r2SCAN meta-GGA predicts that La dissolved in Ti [P6_3/mmc] (remark: this method missed its lab check on differences between solutes) has an equilibrium Ea for diffusion via vacancies, from the ground-state site of 2.40 eV.